DFT results

Task: estimate the PBEsol result for TaNi₃ (Pm3̄m).
Answer: ΔEf -0.21 eV per atom

Task: estimate the B3LYP+SOC result for SrHOI (P6₃mc).
Answer: calculated E_gap 4.64 eV